Simulation summary

Li2CuSb in F-43m, neutral H in an interstitial position, simulation box of 32 atoms | LDA | calculated largest spacing between adjacent energy levels near the Fermi level 0.261 eV | calculated HOMO-LUMO energy gap ΔE_HL 0.000 eV
Ge3N4 in I-43d, substitutional Sb on the Ge site, sublattice concentration 1/12 | RPBE | calculated largest spacing between adjacent energy levels near the Fermi level 0.919 eV | calculated HOMO-LUMO energy gap ΔE_HL 0.000 eV
In4P3As in Amm2, neutral P-on-As antisite, 32-atom cell | PBE0@PBE | calculated largest spacing between adjacent energy levels near the Fermi level 1.720 eV | calculated HOMO-LUMO energy gap ΔE_HL 1.720 eV
Mg3Zn2HgO6 in C2 | r2SCAN | calculated largest spacing between adjacent energy levels near the Fermi level 1.410 eV | calculated HOMO-LUMO energy gap ΔE_HL 1.410 eV
ZrPI, nanosheet | PBE | calculated largest spacing between adjacent energy levels near the Fermi level 1.719 eV | calculated HOMO-LUMO energy gap ΔE_HL 1.719 eV
TeSe5 in P1, neutral interstitial Te, simulation box of 30 atoms | PBE0 (remark: doubtful) | calculated largest spacing between adjacent energy levels near the Fermi level 1.815 eV | calculated HOMO-LUMO energy gap ΔE_HL 1.815 eV
ordered Sc0.8In0.2N in C2/m, neutral Li in an interstitial position, simulation box of 30 atoms | PBE | calculated largest spacing between adjacent energy levels near the Fermi level 0.780 eV | calculated HOMO-LUMO energy gap ΔE_HL 0.000 eV
Sr2MgB2S6 in C2/m, neutral S monovacancy (3-fold site), simulation box of 33 atoms | PBE | calculated largest spacing between adjacent energy levels near the Fermi level 1.367 eV | calculated HOMO-LUMO energy gap ΔE_HL 0.497 eV